Computed values

With AM05, we obtain for a Ga_{As} (q = 0) center (site 3 of 4) in As4 B5 Ga3 N4 (Cm, no. 8) (32-atom cell) a near-Fermi-level density of states (DOS, window half-width ≈ 0.4 eV) of 0.099 states/eV per atom.
Calculations on a (101)-cut slab of O2 Sb3 Sr6 (about 15 Å thick (on the ordered crystal's own axes), with C for the outermost O) with r²SCAN yield an E_vac − E_F of 3.42 eV.
With HSE06, we obtain for Fe1 Mn1 Si2 Y1 (100) (I-4m2, no. 119) (7.7 Å film) a near-Fermi-level density of states (DOS, window half-width ≈ 0.2 eV) of 0.387 states/eV per atom, a spin polarization around the Fermi energy of 19.19 % and a largest atomic spin magnetic moment of 3.689 Bohr magnetons.
With HSE06, we obtain for the (11-20) surface of SrCa3Cu4 (P3m1) (4.2 Å film) (remark: doubtful: it includes the strain energy of another functional's geometry) an E_surf of 0.67 J/m^2.
Calculations on a Re_{Ti} center in rock-salt TiC (12.5% Re) with GGA-PBEsol yield a near-Fermi-level density of states (DOS, window half-width ≈ 0.4 eV) of 0.337 states/eV per atom.
With r²SCAN, we obtain for a Re_{Ti} center (site 2 of 2) in D024 TiPd3 (P63/mmc, no. 194) (1 in 12) a spin polarization around the Fermi energy of 30.67 %.
With GGA-PBEsol, we obtain for La2 Lu1 O6 Sc1 (11-20) (P3m1, no. 156) (7.4 Å film) an E_surf of 0.93 J/m^2.
Calculations on Au substituting for Pt in Pt4Cu3Al (C2/m) (1 in 16) with HSE06 yield an energy of substitution of 0.49 eV.
With HSE06, we obtain for a Co_{Ni} (q = 0) center in Co2 Ni1 Pt3 (P-3, no. 147) (36-atom cell, from the pure elements) (remark: doubtful: it includes the strain energy of another functional's geometry) an E_f of -0.36 eV.
Calculations on Al2 Ru3 Ti1 (P-3m1, no. 164) with AM05 yield a near-Fermi-level density of states (DOS, window half-width ≈ 0.2 eV) of 0.613 states/eV per atom.
Calculations on Co1 Ni4 Pt5 (110) (P4/mmm, no. 123) (5.7 Å film) with AM05 yield a near-Fermi-level density of states (DOS, window half-width ≈ 0.2 eV) of 1.631 states/eV per atom, a spin polarization around the Fermi energy of -45.52 % and a largest atomic spin magnetic moment of 2.053 Bohr magnetons.
Calculations on the (11-20) surface of HfAuIn (P-6m2) (11.7 Å film) with MACE-MPA-0 (machine-learned potential) yield an E_surf of 1.07 J/m^2.